DFT results

SmNi2Ge2 [I4/mmm] was studied in DFT-r2SCAN, where its interband imaginary permittivity ε″ at 3 eV equals 9.4 and its interband imaginary permittivity ε″ at 5 eV equals 11.
Within DFT-r2SCAN, Ni7Ir3Si4 [C2/m] is found to have an interband imaginary permittivity ε″ at 0.5 eV of 64, an interband imaginary permittivity ε″ at 0.75 eV of 44, an interband imaginary permittivity ε″ at 1 eV of 37, an interband imaginary permittivity ε″ at 1.25 eV of 33, an interband imaginary permittivity ε″ at 1.5 eV of 29 and an interband imaginary permittivity ε″ at 2 eV of 24.
Within DFT-r2SCAN, PdRh2S4 [Fd-3m] is found to have an interband imaginary permittivity ε″ at 0.5 eV of 39, an interband imaginary permittivity ε″ at 0.75 eV of 12, an interband imaginary permittivity ε″ at 1 eV of 4.9, an interband imaginary permittivity ε″ at 1.25 eV of 4.8, an interband imaginary permittivity ε″ at 1.5 eV of 9.5 and an interband imaginary permittivity ε″ at 2 eV of 17.
Ca3MgRh8 [R3m] was studied in DFT-r2SCAN, where its interband imaginary permittivity ε″ at 3 eV equals 11 and its interband imaginary permittivity ε″ at 5 eV equals 5.3.
Within DFT-r2SCAN, Pt2Zn3In2 [P63/mmc] is found to have an interband imaginary permittivity ε″ at 0.5 eV of 73, an interband imaginary permittivity ε″ at 0.75 eV of 56, an interband imaginary permittivity ε″ at 1 eV of 40, an interband imaginary permittivity ε″ at 1.25 eV of 25, an interband imaginary permittivity ε″ at 1.5 eV of 19 and an interband imaginary permittivity ε″ at 2 eV of 8.3.
HoRuGa3 [Pm-3m] was studied in DFT-r2SCAN, where its interband imaginary permittivity ε″ at 0.5 eV equals 43, its interband imaginary permittivity ε″ at 0.75 eV equals 24, its interband imaginary permittivity ε″ at 1 eV equals 17, its interband imaginary permittivity ε″ at 1.25 eV equals 18, its interband imaginary permittivity ε″ at 1.5 eV equals 23 and its interband imaginary permittivity ε″ at 2 eV equals 23.
Within DFT-r2SCAN, Y2Au3Ga [Pmm2] is found to have an interband imaginary permittivity ε″ at 3 eV of 7.5 and an interband imaginary permittivity ε″ at 5 eV of 7.0.
Within DFT-r2SCAN, La2Ni9Al16 [Immm] is found to have an interband imaginary permittivity ε″ at 3 eV of 17 and an interband imaginary permittivity ε″ at 5 eV of 9.7.